When Tl2NiCl3F (space group Immm, No. 71) is calculated with r²SCAN+U, the electron effective mass along a is 13 m₀, the electron effective mass me* along the b direction is 14 m₀ and the electron effective mass along [001] is 16 m₀. We ran r²SCAN+U on Cs2Li2FeO4 (space group P-1, No. 2) and found that its electron mass 5° off the a-axis is 13 m₀ and its electron effective mass at 9° from [01−1] is 27 m₀. When MgVN2 (space group P2/c, No. 13) is calculated with DFT (r2SCAN), the effective electron mass at 3° to the ab-plane normal is 0.72 m₀, the electron effective mass me* along the b direction is 1.4 m₀ and the electron mass 3° off the a-axis is 1.7 m₀. We ran DFT (r2SCAN) on strontium hydride fluoride (space group P4/nmm, No. 129) and found that its electron mass m* in the basal (ab) plane is 0.69 m₀ and its electron effective mass along [001] is 0.70 m₀. We ran r²SCAN+rVV10 on Sr4GeTeI2 (space group P2/m) and found that its electron effective mass me* along the b direction is 0.25 m₀, its me* along [101] is 0.31 m₀ and its me* along [10−1] is 1.5 m₀. When Ni6OF11 (space group P1, No. 1) is calculated with r²SCAN+U, the electron effective mass along a is 19 m₀. We ran DFT (r2SCAN) on GaSnIrS2 (space group Cm) and found that its effective electron mass at 4° to the ab-plane normal is 1.5 m₀ and its electron effective mass perpendicular to that direction is 0.24 m₀. We ran r²SCAN+rVV10 on Cs2SnAs2Se9 (space group P21) and found that its electron effective mass me* along the b direction is 0.33 m₀, its me* at 15° from the (100) plane normal is 0.57 m₀ and its me* at 15° from c is 0.72 m₀. When Zn2In2O5 (space group R3m, No. 160) is calculated with DFT (r2SCAN), the electron mass m* in the basal (ab) plane is 0.21 m₀ and the electron effective mass along [001] is 0.20 m₀. When SrCaFe2O5 (space group Pna21, No. 33) is calculated with r²SCAN+U, the electron effective mass along a is 7.1 m₀ and the electron effective mass along [001] is 13 m₀. We ran r²SCAN+rVV10 on PbTcBr6 (space group C2/m, No. 12) and found that its effective electron mass at 8° to the ab-plane normal is 5.7 m₀, its electron effective mass me* along the b direction is 6.8 m₀ and its electron mass 8° off the a-axis is 12 m₀. We ran DFT (r2SCAN) on PrZr2F11 (space group Ibam, No. 72) and found that its electron effective mass along a is 1.9 m₀, its electron effective mass me* along the b direction is 2.4 m₀ and its electron effective mass along [001] is 30 m₀. We ran r²SCAN+U on Dy5Mo2O12 (space group C2, No. 5) and found that its electron mass 4° off the a-axis is 1.9 m₀, its electron effective mass me* along the b direction is 3.0 m₀ and its effective electron mass at 4° to the ab-plane normal is 9.3 m₀. When Ba2(C3O3N3)(OCN) (space group P-1, No. 2) is calculated with DFT (r2SCAN), the me* at 18° from the (010) plane normal is 1.1 m₀, the effective electron mass at 27° to the ab-plane normal is 2.0 m₀ and the electron mass 20° off the a-axis is 4.2 m₀. We ran r²SCAN+rVV10 on Tl3HgNp3S8 (space group P-1, No. 2) and found that its me* at 20° from the (010) plane normal is 1.4 m₀ and its electron mass 8° off the a-axis is 4.3 m₀. When RbKPdH2 (space group I4mm, No. 107) is calculated with DFT (r2SCAN), the electron mass m* in the basal (ab) plane is 0.30 m₀ and the electron effective mass along [001] is 0.73 m₀.